First-principles data

gas-phase dissociative electron attachment e⁻ + GaMeCl2 → GaMeCl + Cl⁻ / ωB97M-V//ωB97X-D3(BJ) (remark: not checked against measurements) / thermochemical reaction threshold ΔE(0 K): 0.79 eV
a-Ga2O3, Ga atom (neighbours O at 1.84, 1.89, 1.93, 2.03 and 2.07 Å; nearest metal Ga at 2.91 Å; 5.22 Å from the defect) at an O vacancy (charge +1; the missing O was bonded to 3 Ga; nearest metals Ga at 1.9 Å, Ga at 2.2 Å, Ga at 2.6 Å, Ga at 2.7 Å and Ga at 2.9 Å) / HSE06 on r2SCAN geometries (remark: a learned potential made the glass; this form is never the stable one in HSE06) / s-orbital spin population in the atom's PAW sphere: 0.002 electrons / α minus β p-electron population in the atom's PAW sphere: 0.001 electrons / on-site d spin population (PAW sphere): 0.001 electrons
monoclinic HfO2 [P21/c], Cu on Hf's site, charge -2, spin 1/2, about C1 symmetry, nucleus: Hf with 7 O at 1.99 to 2.27 Å, 3.73 Å from the atom with the most spin / HSE (remark: hardly checked against measurements for such a metal; the isotropic part lacks core polarization) / A_iso(¹⁷⁷Hf): 5.91 MHz / ¹⁷⁷Hf anisotropic hyperfine parameter b (A∥ = a + 2b): 0.59 MHz
Rh [Fm-3m], B step (close-packed, with a triangular microfacet) on the (111) surface, unreconstructed, one layer high, from the vicinal (221) surface with terraces 7.7 Å wide / LDA on rescaled PBEsol geometries (remark: such dipoles came out smaller than the few measured ones) / dipole moment per step-edge period μ_step (positive for a work function decrease): 0.191 D